{"compound": "barium cerium iron oxide (Ba2CeFeO6)", "space_group": "Fm-3m, No. 225", "method": "r2SCAN+U", "mean Bader charge (Ba) [e]": 1.59, "mean Bader charge (Ce) [e]": 2.29, "mean Bader charge (Fe) [e]": 1.96, "mean Bader charge (O) [e]": -1.24}
{"compound": "Sc5SbTe5", "space_group": "C2/m", "method": "r2SCAN+rVV10", "states at the Fermi level [per eV per atom]": 0.41}